Computed values

| crystal | case | method | remark | result |
|---|---|---|---|---|
| O_i near the a-Al2O3/a-InGaZnO4 interface | 1.5 Å into the amorphous InGaZnO4 from interface 2, bonded to 1 In + 2 O at charge +2, bonded to 1 Al + 1 Ga + 1 In + 1 Zn at charge -2 | HSE06 | one site in one model; includes a wider rearrangement of the stack; not converged with the cell's size; its depth differs with its charge; this method missed its lab check | Fermi level above the amorphous InGaZnO4 VBM at which charge states +1 and -2 have equal formation energy 1.57 eV; E_CBM(a-InGaZnO4) − ε(+1/-2) 1.06 eV; Fermi level above the amorphous Al2O3 VBM at which charge states +1 and -2 have equal formation energy 1.45 eV; E_CBM(a-Al2O3) − ε(+1/-2) 3.99 eV |
| near-interface C_O in a-SiO2/a-InGaZnO4 (model 2) | z = 3.4 Å into amorphous InGaZnO4, with z = 0 at interface 2 | HISS | one site in one model; a metastable level in HSE06; the defect moves or rebonds away from this site; includes a wider rearrangement of the stack; an unsure charge correction; its depth differs with its charge; the same calculation in HSE06 missed its lab check | Fermi level above the amorphous InGaZnO4 VBM at which charge states +5 and +4 have equal formation energy 1.50 eV |